DFT results

TlGaF<sub>4</sub> (I4/mcm) by r2SCAN -> magnetization M 0.00 μ_B/atom
CuVO3 (C2/m) by r2SCAN -> magnetization M 0.00 μ_B/atom
NaSr<sub>5</sub>Ni<sub>6</sub>Ir<sub>2</sub>Zn<sub>2</sub>Si<sub>2</sub> (P-3m1) by r2SCAN+rVV10 -> magnetization M 0.00 μ_B/atom
Pd<sub>4</sub>InAl (Pmn2<sub>1</sub>) by r2SCAN+rVV10 -> magnetization M 0.00 μ_B/atom
Hf<sub>4</sub>H (P3m1) by r2SCAN -> magnetization M 0.08 μ_B/atom
Ni<sub>5</sub>Ir<sub>2</sub>Al<sub>5</sub>Si<sub>3</sub> (Pmm2) by r2SCAN -> magnetization M 0.00 μ_B/atom
RbW<sub>2</sub>O<sub>4</sub>F<sub>5</sub> (C2/m) by HSE06+D3 -> magnetization M 0.00 μ_B/atom
La<sub>3</sub>ThV<sub>4</sub>O<sub>12</sub> (Pm) by r2SCAN -> magnetization M 0.00 μ_B/atom
Sc<sub>3</sub>Nb<sub>2</sub>N<sub>4</sub>S<sub>2</sub> (R-3m) by r2SCAN -> magnetization M 0.00 μ_B/atom
zirconium monoarsenide (Cmcm) by r2SCAN (remark: the magnetic order is undecided) -> magnetization M 0.09 μ_B/atom
Tb<sub>2</sub>ScNi<sub>2</sub> (R-3) by r2SCAN (remark: 4f moments left out) -> magnetization M 0.00 μ_B/atom
Ta5SeS2 (Pm) by r2SCAN+D4 -> magnetization M 0.00 μ_B/atom